Computed values

| Crystal | Space group | Method | Density of states within about 0.2 eV of the Fermi level [states/eV per atom] |
|---|---|---|---|
| Sc2Al | P63/mmc | SCAN | 1.212 |
| CaCu5-type YCu5 | - | LDA | 0.559 |